Computed values

* clean (100) surface of TiN, surface Ti atom (bonded to 5 N and H, and to Si of the adsorbate; 0.1 Å below the adsorbate-free surface's top heavy atom) beside the adsorbed product of the step SiH3(NiPr2) → SiH3* + NiPr2*, coverage 0.86 per nm²: r2SCAN ΔSCF on r2SCAN+rVV10 geometries (remark: its lab check passed, but had no case like this; its calibration, in a metal, may not carry over; the product may have lower forms) Ti 2p3/2 BE (vs. EF, one-point calibration to experiment) 454.85 eV
* Al [Fm-3m], adsorbed atomic Cl on the (111) surface, unreconstructed, with the B step (close-packed, with a triangular microfacet), on the vicinal (332) surface with terraces 13.1 Å wide, one Cl per 8.5 Å of step: PBEsol (remark: the same calculation in r2SCAN+rVV10 missed its lab check) energy gain on moving from the preferred terrace site to the preferred step site (positive if more stable at the step) 0.36 eV, change in step line energy upon Cl segregation from the terrace to the step edge -43 meV/Å, log₁₀ of the step/terrace Boltzmann population ratio per site at 25 °C (lowest-energy site of each, dilute limit) 6.2, log₁₀ of the step/terrace Boltzmann population ratio per site at 200 °C (lowest-energy site of each, dilute limit) 3.9, log₁₀ of the step/terrace Boltzmann population ratio per site at 400 °C (lowest-energy site of each, dilute limit) 2.7
* monoclinic ZrO2 [P21/c], Pd on Zr's site, charge +1, spin 1/2, about C1 symmetry, nucleus: O with 3 Zr at 2.03 to 2.18 Å, 2.99 Å from the atom with the most spin: HSE06 (remark: a lower, rearranged state exists) ¹⁷O hyperfine coupling (Axx + Ayy + Azz)/3 -3.45 MHz, ¹⁷O anisotropic hfi parameter (A∥ − a)/2 -3.96 MHz, eQV_zz/h at the ¹⁷O nucleus -1.04 MHz, nuclear quadrupole coupling asymmetry η 0.66, atomic spin population (Voronoi partitioning) 0.021 electrons, atomic s spin population ρs (PAW sphere) 0.001 electrons
* TaN [P-62m], Ar_i diffusion, on the way Ar takes a site of N and pushes that atom out: PBEsol on rescaled r2SCAN geometries (remark: not checked against measurements; the small cell strains the interstitial, raising its energy; the small cell strains the saddle, raising its energy; a lower path may have been missed) migration energy Em along [001] excluding zero-point energy 3.17 eV, Em along [001] (incl. r2SCAN ZPE) 3.14 eV
* (111) surface of germanium with one H atop every top-layer Ge atom, etch step (*Ge)3GeBr + HF(g) → (*Ge)2GeBrF + *GeH (HF breaking the Ge-Ge back bond), 1.25 nm² cell: r2SCAN+rVV10 (remark: this method missed its lab check on barriers) barrier height measured from the adsorbed state 2.23 eV, apparent activation barrier relative to the separated reactants 1.94 eV, reverse barrier 1.36 eV
* the reaction SiH3N(CH3)2* → N(CH3)2* + SiH3* on Si-terminated Mo3Si(110) precovered with 16.3 O per nm², 1.35 nm² cell: harmonic transition-state theory on RPBE//rev-vdW-DF2 (remark: the surface itself rearranges; the layer rearranges into a lower form than its reference; it may split as it lands; the barrier may be too high, as the path starts above the reactants' lowest state; counts from the reactant's rearranged layer; the top may be too high, as its layer is in a higher form than the reactant's; the search may have missed a lower arrangement of the layer; may include a further rebuilding of the surface; may be too fast, as any rise to the separated fragments isn't counted) log10 kf(200 °C) in s⁻¹ -17.3, log10 kf(300 °C) in s⁻¹ -12.1, log10 kf(400 °C) in s⁻¹ -8.4
* diffusion of the pair of substitutional Sn and a vacancy on Si sites along the (114)[1-10] symmetric tilt grain boundary in C11b WSi2: r2SCAN (remark: not checked against measurements) migration barrier along [1-10] 2.86 eV, migration barrier along [22-1] 3.72 eV
* wurtzite AlN, Ca-for-Al substitution neighboring a Sc-for-Al substitution, charge +1, spin 1, about Cs symmetry, nucleus: Al with 4 N at 1.85 to 1.94 Å, 1.94 Å from the atom with the most spin, mean of 2 alike: r2SCAN on HSE06 geometries e²qQ/h of ²⁷Al 8.79 MHz, atomic spin population (Voronoi partitioning) -0.003 electrons
* hydroxylated α-Al2O3(0001), with 5.1 terminal OH and 5.1 bridging OH per nm², reaction O-H* + ZnEt2 → O-ZnEt* + C2H6 (first ligand exchange), 1.37 nm² cell: RPBE//r2SCAN+rVV10 (remark: not checked against measurements) E_ads before reaction (negative = bound) 0.54 eV, overall reaction energy ΔE (isolated reactants → isolated products) -1.23 eV, reaction energy at the best site found, after byproduct desorption and relative to the separated reactants -0.95 eV, ΔE_rxn from separated reactants to products still adsorbed on the surface -1.02 eV, desorption energy of the gas-phase product -0.22 eV
* cyclo[C(O)CHCHCHCHCH](ads) → CHCHCHCHCHCO(ads) on Rh(100): rev-vdW-DF2 (remark: this method missed its lab check) forward activation barrier from the adsorbed reactant 1.03 eV
* dissociation of adsorbed SiBrI3 into adsorbed SiI3 and adsorbed Br on the Si-terminated (021) surface of ZrSi2 (c < a < b setting): harmonic transition-state theory on rev-vdW-DF2 (remark: this method missed its lab check on barriers; an adsorbed state has a lower form, perhaps behind a barrier; the surface itself rearranges; only an estimate, as no saddle converged) log10 kf(200 °C) in s⁻¹ 11.2, log10 kf(300 °C) in s⁻¹ 11.2, log10 kf(400 °C) in s⁻¹ 11.3
* reaction Al(CH3CH(CH2)CH3)2* → Al(CH3CH(CH2)CH3)* + CH3CH(CH2)CH3* on Al-terminated NiAl(100): rev-vdW-DF2 (remark: this method missed its lab check; the saddle has no imaginary mode on a rigid slab; the barrier may be too low, as DFT didn't follow the whole path) forward activation barrier from the adsorbed reactant 0.16 eV